First-principles data

Formula & System & Method & Remark & +1/0 CTL referenced to the VBM of amorphous Al$_2$O$_3$ [eV] \\
\hline
interstitial O near the interface of amorphous Al2O3 on amorphous SiO2 & 4.7 Å into the amorphous Al2O3 from interface 1, bonded to 2 Al + 1 O at charge +1, bonded to 3 Al at charge -2 & HISS & one site in one model; the glass itself may hold the carrier; includes a wider rearrangement of the stack; its depth differs with its charge; the same calculation in HSE06 missed its lab check & 0.43 \\